Ba3Sc4O9 [R-3] was studied in GW (G0W0 from HSE06), where its computed direct gap E_g,dir equals 5.903 eV.
Within DFT-LDA, BaCa4Cd [P4/mmm] (-3% biaxial strain in the (001) plane) is found to have a computed E_g of 0.00 eV.
Li2CdGeSe2Te2 [C2] was studied in SevenNet-0 (machine-learned potential), where its formation enthalpy equals -0.65 eV per atom.
LiNbO3-type zinc metagermanate [R3c] (+2% uniaxial strain along [11-20]) was studied in SCAN0, where its computed E_g equals 4.64 eV.